* orthorhombic Li2TaO3 (Immm): r2SCAN+rVV10 magnetic moment per atom 0.0 μB/atom
* triclinic Tl2CN2 (P-1): r2SCAN+rVV10 V/N 20 A^3/atom